SG4 predicts that FrRbSe2S2 [C2/m] (remark: doubtful: the cell and its end members may not have kept one structure) has an energy of mixing ΔE_mix (reference states: FrRbSe4 and FrRbS4, both in space group C2/m) of 23.21 meV atom⁻¹.